DFT results

With DFT (PBEsol), we obtain for the band of the Ge-O stretch of OH bonded to Ge (one mode per cell) at the reacting site before the step Ge-O-H* + HfCl4 → Ge-O-HfCl3* + HCl (earlier: GeCl4 binds at O-H and loses Cl as HCl, then H2O replaces the grafted group's Cl with OH, releasing HCl (three times)) on α-cristobalite SiO2(101) with 4.9 single silanols per nm² (1.6 nm² cell) a mean internuclear distance r of the bonds taking part in the stretch of 1.764 Å.